Computed values

Task: estimate the DD-r2SCANH with spin-orbit coupling result for Rb2CeCl6 in P-3m1.
Answer: excess of the least direct gap over the band gap by DD-r2SCANH 0.04 eV